crystal	symmetry	case	method	remark	result
chromium disilicide	Fddd, orthorhombic	+3.38% shear strain between [010] and [100]	HSE06	-	mean nearest-neighbour distance 2.437 angstrom; shortest center-to-vertex distance in the Cr coordination polyhedron 2.439 angstrom; distance from Cr to its farthest first-shell neighbor 2.547 angstrom
α-TiPt	-	+4.5% uniaxial strain along [010], other dimensions held	r²SCAN	-	mean nearest-neighbour distance 2.758 angstrom; shortest center-to-vertex distance in the Pt coordination polyhedron 2.758 angstrom; distance from Pt to its farthest first-shell neighbor 2.945 angstrom
C11b Cr₂Al	I4/mmm, tetragonal	+1.5% uniaxial strain along [001], other dimensions held	r²SCAN	-	mean nearest-neighbour distance 2.450 angstrom; shortest center-to-vertex distance in the Al coordination polyhedron 2.634 angstrom; distance from Al to its farthest first-shell neighbor 2.929 angstrom
Pd₉CuSn₂	P4/mmm, tetragonal	+2% uniaxial strain along [110], other dimensions held	r²SCAN	-	mean nearest-neighbour distance 2.774 angstrom; shortest center-to-vertex distance in the Sn coordination polyhedron 2.805 angstrom; distance from Sn to its farthest first-shell neighbor 2.878 angstrom
Pd₃SeS₅	R3, rhombohedral	+2% biaxial strain in the (0001) plane, other dimensions held	r²SCAN+D3(BJ)	-	mean nearest-neighbour distance 2.424 angstrom; shortest center-to-vertex distance in the Se coordination polyhedron 2.508 angstrom; distance from Se to its farthest first-shell neighbor 2.508 angstrom
WFeRu6	P4/mmm	+1.12% shear strain between [001] and [110]	GGA-PBEsol	not the ground state	mean nearest-neighbour distance 2.610 angstrom; shortest center-to-vertex distance in the Ru coordination polyhedron 2.577 angstrom; distance from Ru to its farthest first-shell neighbor 2.756 angstrom
Ni₅S	P1̄, triclinic	on the lattice of Pd5S	GGA-PBEsol	doubtful: the cells may differ in a second way, such as a distortion that only some of them made, so their differences needn't come from the stated change	mean nearest-neighbour distance 2.269 angstrom; first-shell ⟨d⟩ at the Ni site 2.814 angstrom
In2Si2O7	P21/m	on the lattice of Y2Si2O7	r²SCAN	-	mean nearest-neighbour distance 1.719 angstrom; mean distance d_avg of the 7 nearest atoms from the In site 2.363 angstrom